Q: What does r2SCAN give for an O vacancy with added F near the interface of SiO2 on the polar faces of 4H-SiC (model 3) (0.8 Å into the a-SiO₂ from interface 1, (0001) Si face of 4H-SiC in contact with SiO₂) (remark: one site in one model; shallow levels aren't counted; the passivant doesn't stay bonded at the defect; its depth differs with its charge)?
A: The stable charge state at the VBM of 4H-SiC is 1 e and the equilibrium charge state at E_F = E_C in 4H-SiC is -1 e.

Q: What does HISS give for a near-interface carbon interstitial in Al₂O₃/4H-SiC(0001) (depth 3.1 Å in the amorphous Al₂O₃ from interface 1 with the Si-face (0001) 4H-SiC, bonds to 1 Al and 2 O when charged +2, to 4 Al when charged -4) (remark: one site in one model; shallow levels aren't counted; includes a wider rearrangement of the stack; the defect moves or rebonds away from this site; its depth differs with its charge)?
A: The stable charge state at the VBM of 4H-SiC is 2 e and the equilibrium charge state at E_F = E_C in 4H-SiC is -4 e.